{"formula": "rhombohedral Bi2Te3", "sg": "R-3m", "case": "N on Te's site, on the 6c site with 3 Bi + 2 Te neighbours at a mean 3.36 Å", "xc": "r2SCAN+rVV10", "distance from the N atom to its nearest neighbour, Bi (charge -1) [Å]": 2.24, "displacement of the N atom from the lattice site (charge -1) [Å]": 0.96}